SevenNet-0 (machine-learned potential) gives tetragonal AgCdPS4 [I-4] (remark: without LO-TO splitting) a highest-frequency Γ mode without LO–TO splitting of 458 1/cm. HSE06 predicts that cubic V3GaC [Pm-3m] (remark: doubtful; without LO-TO splitting) has a highest-frequency Γ mode without LO–TO splitting of 644 1/cm. MACE-MPA-0 (machine-learned potential) gives monoclinic ordered HfW0.5Mo0.5Cr [C2/m] (remark: without LO-TO splitting) a highest-frequency Γ mode without LO–TO splitting of 267 1/cm. SevenNet-0 (machine-learned potential) gives tetragonal Y2MnAl4Ge2 [I4/mmm] (remark: without LO-TO splitting) a highest-frequency Γ mode without LO–TO splitting of 311 1/cm. LDA predicts that tetragonal Hf3VNi4 [P4/mmm] (remark: doubtful; without LO-TO splitting) has a highest-frequency Γ mode without LO–TO splitting of 225 1/cm. HSE06 predicts that FeNiAl2 [P4/mmm] (remark: without LO-TO splitting) has a highest-frequency Γ mode without LO–TO splitting of 428 1/cm. SevenNet-l3i5 (machine-learned potential) predicts that CrMn2Al5 [I4/mmm] (remark: without LO-TO splitting) has a highest-frequency Γ mode without LO–TO splitting of 363 1/cm. SevenNet-l3i5 (machine-learned potential) predicts that tetragonal Sr2PtO2F2 [I4/mmm] (remark: without LO-TO splitting) has a highest-frequency Γ mode without LO–TO splitting of 521 1/cm. PET-OMat-S (machine-learned potential) predicts that rhombohedral Mg2ScAu2Ga2 [R-3m] (remark: without LO-TO splitting) has a highest-frequency Γ mode without LO–TO splitting of 271 1/cm. SevenNet-0+D3(BJ) (machine-learned potential) gives orthorhombic ordered HfSn0.5Si0.5O4 [Imm2] (remark: without LO-TO splitting) a highest-frequency Γ mode without LO–TO splitting of 826 1/cm. PET-OMat-S (machine-learned potential) gives monoclinic Ca2IrZnO6 [C2/m] (remark: without LO-TO splitting) a highest-frequency Γ mode without LO–TO splitting of 706 1/cm. LDA gives hexagonal PuSi2 [P6/mmm] (remark: not the ground state; without LO-TO splitting) a highest-frequency Γ mode without LO–TO splitting of 458 1/cm.